formula, case, theory, remark, quadrupole coupling C_Q of ¹¹⁵In [MHz], field-gradient asymmetry η
amorphous In-Ga-Zn oxide (In:Ga:Zn = 10:1:1), "In atom (bonded to 6 O at 2.09 to 2.40 Å) (the higher in coupling of 2 such), defect-free, quenched sample 6", r2SCAN, "such values missed their lab check, which had only other elements; a learned potential made the glass", 262, 0.29